First-principles data

cubic Mn$_3$Pt$_{12}$Ga (Im$\bar{3}$m)
functional: r2SCAN
K$_0$: 227 GPa

tetragonal TiFe$_4$Ni$_{15}$ (P4/mmm)
functional: r2SCAN
K$_0$: 212 GPa

monoclinic Ca$_4$ZnFe$_3$Si$_8$O$_{24}$ (P2)
functional: r2SCAN
K$_0$: 117 GPa

tetragonal BaPd$_2$As$_2$ (I4/mmm)
functional: r2SCAN+rVV10
K$_0$: 89 GPa